formula & functional & work of separation [J/m²] & shortest distance across [Å] & contact potential [eV] \\
\hline
P63/mmc AlTi4N3(0001) on Fm-3m Cu(110), fit 4 & r²SCAN+rVV10 & 4.25 & 2.49 & 0.404 \\